r²SCAN run on PbHgS2 (P3m1), on the lattice of SnHgS2 finished: mean nearest-neighbour (NN) spacing = 2.859 angstrom, ⟨d⟩ from the Pb site to its 6 NNs = 2.654 angstrom
LMBJ run on SbGaCl6 (R-3) finished: calculated bandgap = 2.80 eV